DFT results

[vdW-DF2] AgIn5S4Se4 in P-42m, P substituting for Se, 1 in 8 (remark: doubtful: the k-mesh, or the interpolation on it, may be too coarse): net spin moment of the cell = 0.240 μB, largest spin moment on one atom = 0.062 μB